Within r2SCAN, GeLaPt(101) surface (Pnma) is found to have a work function of 2.70 eV.

gamma-N3Nb4(100) surface was studied in r2SCAN, where its work function equals 3.10 eV.